First-principles data

Calculations on ThTaN3 (Pm-3m) with r²SCAN yield a main component Vzz of the EFG tensor at Th of 0.00 ×10²¹ V/m², a main component Vzz of the EFG tensor at Ta of 0.00 ×10²¹ V/m², a main component Vzz of the EFG tensor at N of -4.23 ×10²¹ V/m², an electric field gradient asymmetry η at the nitrogen nucleus of 0.00, an absolute value of eQV_zz/h at the nitrogen nucleus of 2.09 MHz and a highest N NQR frequency of 1.57 MHz.